Computed values

Crystal, Case, Method, Remark, ΔBE(Ti 2p3/2) vs. the substrate peak [eV]
clean TiN(100) slab, "surface Ti atom (bonded to H and 5 N; 0.1 Å below the adsorbate-free surface's top heavy atom; one of 2 alike) beside intact adsorbed trisilylamine, at a coverage of 0.86/nm²", RPBE ΔSCF on r²SCAN+rVV10 geometries, "its lab check passed, but had no case like this; at best metastable, as a reacted form is lower", 0.06
clean C54-TiSi2(001), "surface Ti atom (bonded to 8 Si, and to N of the adsorbate; 0.1 Å below the adsorbate-free surface's top heavy atom) beside reacted N2O (split into N2 (on Ti) and O (on Si and Ti)), at a coverage of 0.64/nm²", RPBE ΔSCF on r²SCAN+rVV10 geometries, "its lab check passed, but had no case like this; the thin slab distorts; the surface is metastable, as it has a lower form; other products may be lower", 0.25